Relaxed structures from a DFT study of Al on Si's site next to a vacancy of C in SiC (P63mc); 4H polytype

They can include metastable forms, forms that only their symmetry keeps from distorting, and reference structures, such as a clean host or a free molecule. Many lattices were held, and may come from another functional. Learned potentials proposed many of the starting structures, and made any amorphous part.

A supercell with the defect (1 Al, 47 C and 47 Si atoms, charge -2, net moment 1 μB), relaxed in r2SCAN:
95
Lattice="9.2337 5.3311 0 -9.2337 5.3311 0 0 5.3311 10.0772" pbc="T T T"
Si 3.059 5.338 0.021
Si 6.139 5.329 0.016
Si -4.63 7.99 0.007
Si -1.543 7.99 0
Si 4.601 8.004 0.018
C -1.547 2.654 1.866
C 1.533 2.661 1.885
C -6.152 5.332 1.894
C -3.07 5.337 1.876
C 0.008 5.331 1.869
C 3.071 5.329 1.909
C 6.143 5.325 1.916
C -4.634 7.997 1.891
C -1.526 7.998 1.885
C 1.543 7.997 1.892
C 4.62 8.014 1.911
C 0.003 10.657 1.884
Si -0.008 1.773 2.514
Si -1.524 4.428 2.491
Si 1.538 4.437 2.523
Si 4.614 4.438 2.537
Si -4.595 4.461 2.545
Si -6.16 7.107 2.527
Si -3.076 7.12 2.506
Si 0.002 7.104 2.522
Si 3.084 7.114 2.531
Si 6.158 7.109 2.525
Si -1.537 9.778 2.522
Si 1.541 9.776 2.525
C -1.48 4.418 4.34
C 1.563 4.439 4.404
C -6.146 7.106 4.42
C 0.005 7.105 4.413
C 3.094 7.121 4.425
C 6.164 7.117 4.42
C -3.067 7.152 4.359
C -4.611 9.775 4.429
C -1.524 9.79 4.405
C 1.562 9.775 4.422
C 4.67 9.806 4.447
C 0.011 12.437 4.413
Si 0.013 5.314 5.042
Si 3.087 5.337 5.048
Si -7.685 7.998 5.043
Si -4.6 7.99 5.048
Si -1.546 8.01 5.041
Si 1.54 7.996 5.045
Si 7.706 8.011 5.037
Si -3.069 10.67 5.042
Si 0.012 10.664 5.044
Si -2.939 5.384 5.092
Si 4.64 8.029 5.053
Si 3.115 10.666 5.06
C 0.018 5.28 6.89
C -4.625 8.001 6.934
C -1.585 8.029 6.89
C 1.525 7.991 6.928
C 4.625 8.036 6.937
C -6.159 10.68 6.933
C -3.089 10.681 6.929
C 0.002 10.653 6.93
C 3.094 10.659 6.943
C -1.538 13.324 6.927
C 1.547 13.312 6.929
Al -1.819 6.052 7.384
Si 1.49 6.202 7.539
Si -3.084 8.885 7.54
Si -0.043 8.853 7.54
Si -1.543 11.557 7.547
Si 0.002 14.219 7.538
Si -6.154 8.884 7.554
Si 3.069 8.892 7.561
Si 6.169 8.971 7.608
Si 1.553 11.542 7.557
Si 4.675 11.521 7.636
Si -4.616 11.576 7.557
C 1.516 6.216 9.445
C -3.095 8.883 9.445
C -0.021 8.871 9.443
C -1.547 11.547 9.445
C -0.008 14.209 9.444
C -1.593 6.186 9.465
C -6.168 8.889 9.456
C 3.065 8.889 9.459
C 6.141 8.857 9.509
C 1.527 11.547 9.452
C -4.632 11.55 9.453
C 4.571 11.567 9.534
Si -1.566 7.948 10.04
Si 9.186 10.665 10.047
Si 1.521 7.99 10.064
Si -6.173 10.664 10.072
Si -3.086 10.657 10.066
Si -0.01 10.651 10.06
Si 1.529 13.327 10.072

A supercell with the defect (1 Al, 47 C and 47 Si atoms, charge -2, net moment 1 μB), relaxed in HSE06:
95
Lattice="9.2337 5.3311 0 -9.2337 5.3311 0 0 5.3311 10.0772" pbc="T T T"
Si 3.059 5.337 0.021
Si 6.138 5.329 0.017
Si -4.631 7.99 0.007
Si -1.542 7.991 -0.001
Si 4.602 8.004 0.019
C -1.546 2.654 1.865
C 1.533 2.661 1.885
C -6.151 5.332 1.895
C -3.07 5.337 1.875
C 0.008 5.331 1.868
C 3.071 5.329 1.91
C 6.143 5.325 1.917
C -4.635 7.996 1.891
C -1.526 7.998 1.884
C 1.543 7.996 1.893
C 4.62 8.015 1.912
C 0.004 10.657 1.884
Si -0.008 1.773 2.514
Si -1.524 4.428 2.488
Si 1.537 4.437 2.523
Si 4.613 4.438 2.538
Si -4.594 4.461 2.546
Si -6.16 7.106 2.527
Si -3.076 7.121 2.504
Si 0.002 7.104 2.522
Si 3.084 7.114 2.532
Si 6.158 7.109 2.526
Si -1.537 9.778 2.521
Si 1.542 9.775 2.525
C -1.48 4.418 4.337
C 1.563 4.439 4.404
C -6.147 7.106 4.42
C 0.005 7.105 4.413
C 3.094 7.121 4.426
C 6.164 7.117 4.42
C -3.067 7.152 4.357
C -4.61 9.774 4.43
C -1.523 9.79 4.405
C 1.563 9.775 4.423
C 4.673 9.807 4.448
C 0.011 12.437 4.414
Si 0.013 5.313 5.04
Si 3.087 5.337 5.048
Si -7.685 7.998 5.043
Si -4.599 7.988 5.048
Si -1.546 8.01 5.039
Si 1.541 7.995 5.045
Si 7.705 8.012 5.037
Si -3.068 10.67 5.042
Si 0.012 10.664 5.044
Si -2.936 5.386 5.089
Si 4.641 8.03 5.053
Si 3.117 10.666 5.061
C 0.02 5.279 6.889
C -4.626 8 6.936
C -1.584 8.032 6.889
C 1.526 7.992 6.929
C 4.625 8.036 6.938
C -6.159 10.68 6.933
C -3.09 10.681 6.929
C 0.002 10.654 6.93
C 3.095 10.659 6.944
C -1.54 13.325 6.927
C 1.547 13.312 6.929
Al -1.816 6.054 7.382
Si 1.491 6.202 7.539
Si -3.084 8.886 7.54
Si -0.043 8.854 7.539
Si -1.543 11.557 7.547
Si 0.002 14.218 7.538
Si -6.154 8.884 7.554
Si 3.069 8.892 7.561
Si 6.168 8.966 7.612
Si 1.553 11.542 7.557
Si 4.673 11.522 7.639
Si -4.617 11.577 7.556
C 1.516 6.216 9.446
C -3.096 8.883 9.444
C -0.022 8.871 9.442
C -1.547 11.547 9.445
C -0.008 14.21 9.444
C -1.593 6.185 9.465
C -6.168 8.889 9.456
C 3.065 8.889 9.459
C 6.14 8.857 9.51
C 1.527 11.547 9.452
C -4.632 11.55 9.453
C 4.571 11.567 9.536
Si -1.566 7.948 10.039
Si 9.186 10.665 10.047
Si 1.521 7.99 10.064
Si -6.173 10.664 10.072
Si -3.086 10.657 10.065
Si -0.01 10.651 10.059
Si 1.529 13.327 10.072

A supercell with the defect (1 Al, 47 C and 47 Si atoms, charge -2, net moment 1 μB), relaxed in PBEsol:
95
Lattice="9.2337 5.3311 0 -9.2337 5.3311 0 0 5.3311 10.0772" pbc="T T T"
Si 4.606 2.665 0.001
Si 3.057 5.341 0.022
Si 6.134 5.332 0.015
Si 4.599 8.006 0.02
C -1.547 2.654 1.866
C 1.532 2.661 1.885
C -6.151 5.333 1.894
C -3.07 5.336 1.876
C 0.007 5.332 1.869
C 3.07 5.328 1.911
C 6.142 5.324 1.915
C -4.631 7.997 1.89
C -1.529 7.997 1.884
C 1.542 7.997 1.893
C 4.621 8.014 1.912
C 0.003 10.656 1.884
Si -0.008 1.772 2.514
Si -1.524 4.428 2.49
Si 1.535 4.436 2.525
Si 4.613 4.437 2.539
Si -4.596 4.46 2.543
Si -6.159 7.108 2.526
Si -3.076 7.115 2.51
Si 0.002 7.104 2.521
Si 3.084 7.112 2.529
Si 6.157 7.108 2.524
Si -1.538 9.777 2.521
Si 1.542 9.775 2.526
C -1.48 4.416 4.342
C 1.56 4.437 4.406
C -6.146 7.105 4.42
C -3.068 7.132 4.375
C 0.004 7.103 4.413
C 3.093 7.118 4.424
C 6.164 7.114 4.419
C -4.61 9.771 4.43
C -1.525 9.785 4.405
C 1.563 9.774 4.423
C 4.666 9.801 4.443
C 0.012 12.433 4.412
Si 0.012 5.314 5.042
Si 3.085 5.335 5.049
Si -7.686 7.997 5.044
Si -1.546 8.004 5.041
Si 1.541 7.994 5.045
Si 4.638 8.025 5.049
Si 7.709 8.006 5.036
Si -3.069 10.667 5.042
Si 0.012 10.661 5.045
Si -2.953 5.35 5.1
Si -4.601 7.986 5.053
Si 3.114 10.665 5.062
C 0.012 5.286 6.894
C -4.63 8.008 6.937
C -1.587 8.024 6.893
C 1.527 7.994 6.929
C 4.63 8.045 6.933
C -6.161 10.687 6.934
C -3.09 10.681 6.929
C 0.002 10.651 6.931
C 3.098 10.663 6.944
C -1.534 13.32 6.924
C 1.547 13.314 6.929
Al -1.813 6.06 7.414
Si 1.489 6.206 7.54
Si -3.088 8.888 7.542
Si -0.041 8.853 7.542
Si -1.542 11.555 7.547
Si 0.003 14.219 7.539
Si -6.156 8.89 7.556
Si 3.071 8.898 7.56
Si 6.183 8.978 7.575
Si 1.556 11.542 7.557
Si 4.68 11.535 7.636
Si -4.614 11.582 7.557
C 1.516 6.219 9.445
C -3.096 8.886 9.445
C -0.022 8.873 9.444
C -1.548 11.549 9.444
C -0.007 14.212 9.443
C -1.59 6.189 9.468
C -6.169 8.893 9.456
C 3.066 8.892 9.458
C 6.142 8.868 9.488
C 1.526 11.549 9.451
C -4.631 11.554 9.452
C 4.568 11.571 9.535
Si -1.566 7.953 10.042
Si 9.189 10.665 10.049
Si 1.522 7.993 10.064
Si -6.173 10.668 10.072
Si -3.086 10.66 10.065
Si -0.011 10.654 10.059
Si -1.545 13.326 10.072
Si 1.53 13.328 10.073

A supercell with the defect (1 Al, 47 C and 47 Si atoms, charge -2, net moment 1 μB), relaxed in RPBE:
95
Lattice="9.2337 5.3311 0 -9.2337 5.3311 0 0 5.3311 10.0772" pbc="T T T"
Si 4.605 2.662 0.004
Si 3.059 5.339 0.02
Si 6.137 5.33 0.015
Si 4.601 8.005 0.018
C -1.547 2.654 1.865
C 1.532 2.661 1.885
C -6.151 5.332 1.894
C -3.07 5.336 1.875
C 0.007 5.332 1.869
C 3.071 5.328 1.91
C 6.142 5.324 1.916
C -4.633 7.996 1.891
C -1.528 7.998 1.884
C 1.543 7.997 1.892
C 4.621 8.014 1.912
C 0.003 10.657 1.883
Si -0.009 1.773 2.514
Si -1.525 4.428 2.49
Si 1.536 4.437 2.524
Si 4.613 4.437 2.539
Si -4.595 4.461 2.545
Si -6.16 7.107 2.527
Si -3.076 7.117 2.508
Si 0.002 7.104 2.522
Si 3.084 7.113 2.53
Si 6.158 7.108 2.525
Si -1.537 9.777 2.521
Si 1.542 9.776 2.525
C -1.483 4.418 4.342
C 1.561 4.439 4.406
C -6.147 7.106 4.42
C -3.068 7.139 4.368
C 0.005 7.104 4.413
C 3.094 7.12 4.425
C 6.164 7.116 4.419
C -4.61 9.772 4.43
C -1.524 9.787 4.405
C 1.562 9.775 4.423
C 4.67 9.805 4.446
C 0.01 12.436 4.413
Si 0.011 5.315 5.042
Si 3.086 5.336 5.048
Si -7.686 7.998 5.043
Si -1.546 8.006 5.041
Si 1.541 7.995 5.045
Si 7.706 8.01 5.038
Si -3.068 10.668 5.042
Si 0.012 10.663 5.044
Si -2.949 5.367 5.105
Si -4.6 7.986 5.051
Si 4.639 8.028 5.051
Si 3.115 10.665 5.06
C 0.013 5.285 6.894
C -4.625 7.997 6.937
C -1.585 8.023 6.893
C 1.527 7.993 6.929
C 4.629 8.044 6.935
C -6.158 10.684 6.934
C -3.089 10.68 6.929
C 0.002 10.653 6.931
C 3.099 10.661 6.943
C -1.541 13.327 6.927
C 1.546 13.313 6.93
Al -1.82 6.051 7.397
Si 1.49 6.204 7.54
Si -3.085 8.885 7.541
Si -0.042 8.853 7.541
Si -1.544 11.558 7.547
Si 0.001 14.219 7.539
Si -6.153 8.885 7.556
Si 3.07 8.895 7.56
Si 6.173 8.992 7.59
Si 1.555 11.542 7.557
Si 4.687 11.516 7.632
Si -4.614 11.582 7.557
C 1.516 6.217 9.445
C -3.096 8.885 9.444
C -0.022 8.872 9.443
C -1.548 11.548 9.444
C -0.007 14.21 9.443
C -1.591 6.188 9.462
C -6.168 8.891 9.455
C 3.065 8.89 9.458
C 6.141 8.863 9.497
C 1.527 11.548 9.451
C -4.631 11.552 9.452
C 4.571 11.568 9.532
Si -1.566 7.95 10.04
Si 9.187 10.665 10.047
Si 1.522 7.991 10.064
Si -6.173 10.666 10.072
Si -3.086 10.658 10.065
Si -0.011 10.652 10.059
Si -1.544 13.324 10.073
Si 1.529 13.327 10.072
